First-principles data

AlN, Ta-on-Al substitution, charge +1, spin 1/2, about Cs symmetry, nucleus: N with 3 Al at 1.91 Å and 1 Ta at 2.08 Å, 2.08 Å from the atom with the most spin | DD-PBE0 on HSE06 geometries | ¹⁴N isotropic hyperfine coupling constant: -3.21 MHz | nitrogen-14 anisotropic hyperfine parameter (A∥ − a)/2: 2.30 MHz | ¹⁴N quadrupole coupling constant e²qQ/h: -0.50 MHz | Voronoi spin population of the atom: 0.060 electrons